Compound  System  Theory  Remark  Result
carbon-doped oxide (SiCOH) with two CH3 for every three Si (amorphous Si27C18O45H54 model)  reaction Si-O + H2 → Si-H + H-O of one molecule with one Si-O bond, in the cleavage product of one 1.64 Å bond selected for a low saddle-point energy, between the attacked Si (bonded to 3 O, 1 C) and the leaving O (bonded to 2 Si, bond angle 127°)  r2SCAN+rVV10  the glass is a bond-switching model  QTAIM charge of the attacked Si center 3.02 e; QTAIM charge of the leaving O atom -1.45 e; Bader charge of the molecule-derived attacking H -0.68 e; atoms-in-molecules (AIM) net charge of the transferred hydrogen 0.63 e
hydrogenated amorphous silicon carbonitride (SiCN:H) with 39% H (modelled as Si36N22C28H54)  reaction Si-CH3 + H2O → Si-OH + CH4 of one molecule with one Si-CH3 bond, at one 1.85 Å bond picked for a low product, with the attacked Si bonded to 2 N and 2 C, and the leaving C to 3 H and 1 Si at angles of 108°, 110° and 114° to the bond, with the molecule beside it, before it reacts  r2SCAN+rVV10  the glass is a bond-switching model  QTAIM charge of the attacked Si center 2.96 e; QTAIM charge of the leaving C atom -0.70 e; net Bader charge on the reacting molecule's O -1.26 e; atoms-in-molecules (AIM) net charge of the transferred hydrogen 0.61 e